- TiFeCoGa (F-43m), (110) surface, 4.1 Å film: PBEsol net magnetization 0.28 Bohr magnetons per atom
- rocksalt neptunium monotelluride: OFR2 net magnetization 2.20 Bohr magnetons per atom
- CoPdNi2 (R3m), (11-20) surface, 5.1 Å film: r2SCAN net magnetization 0.97 Bohr magnetons per atom
- Co$_{5}$Cr (#38), (010) surface plane, film 3.7 angstroms in thickness: r2SCAN net magnetization 1.76 Bohr magnetons per atom
- orthorhombic perovskite samarium scandium oxide, (100) surface plane, film 8.6 angstroms in thickness: PBEsol net magnetization 1.00 Bohr magnetons per atom
- AuPd$_{2}$Cr (#123): optB88-vdW net magnetization 0.88 Bohr magnetons per atom
- CuPtCo (#107), (110) surface plane, film 11.3 angstroms in thickness: HSE06 net magnetization 0.80 Bohr magnetons per atom
- PaCl4 (I41/amd), (110) surface, 11.7 Å film: HISS net magnetization 0.20 Bohr magnetons per atom
- Pr2CuO4 (I4/mmm), (100) surface, 9.8 Å film: PBEsol net magnetization 0.48 Bohr magnetons per atom
- WRh2Co, (100) film, about 8 Å thick ({0001} on the underlying hexagonal axes), with Ir for the outermost Co: LDA net magnetization 0.11 Bohr magnetons per atom
- PdCrP, slab cut parallel to the (10$\bar{1}$0) plane, ca. 11 Å thick: v2-sregTM net magnetization 1.06 Bohr magnetons per atom
- VMgO$_{3}$ (#63), (110) surface plane, film 18.6 angstroms in thickness: r2SCAN net magnetization 0.20 Bohr magnetons per atom
- CuSO$_{4}$ (cupric sulfate) (#112), (101) surface plane, film 3.9 angstroms in thickness: PBEsol net magnetization 0.17 Bohr magnetons per atom
- Al$_{5}$NiCo$_{2}$Ru$_{2}$, slab cut parallel to the (11$\bar{2}$0) plane, around 8 Å in thickness, indices relative to the ordered structure's axes, outermost Al exchanged for Si: HSE06 net magnetization 0.24 Bohr magnetons per atom
- CrTeSe$_{4}$ (#10): r2SCAN+rVV10 net magnetization 0.37 Bohr magnetons per atom
- CoO2 (R-3m), sheet, 2 layers: rVV10 net magnetization 0.33 Bohr magnetons per atom
- chi-Fe$_{5}$C$_{2}$, (001) surface plane, film 4.9 angstroms in thickness: r2SCAN net magnetization 1.73 Bohr magnetons per atom
- UOS (uranium(IV) oxysulfide) (#129), (100) surface plane, film 3.7 angstroms in thickness: r2SCAN net magnetization 0.67 Bohr magnetons per atom
- OsCrKO$_{6}$ (#149), (11$\bar{2}$0) surface plane, film 5.1 angstroms in thickness: LDA (remark: not the ground state) net magnetization 0.11 Bohr magnetons per atom
- AuRhFe$_{2}$ (#139): MS-B86bl net magnetization 1.72 Bohr magnetons per atom
- RuCo4Ni3 (Pmm2), (110) surface, 6.1 Å film: HSE06 net magnetization 1.52 Bohr magnetons per atom
- Ta2CoAl3 (P63/mmc), (10-10) surface, 4.4 Å film: PBEsol net magnetization 0.11 Bohr magnetons per atom
- CrVTaC$_{2}$ (#160), (11$\bar{2}$0) surface plane, film 8.9 angstroms in thickness: WC net magnetization 0.14 Bohr magnetons per atom
- FeScGe (#139), (001) surface plane, film 12.5 angstroms in thickness: r2SCAN (remark: doubtful) net magnetization 0.15 Bohr magnetons per atom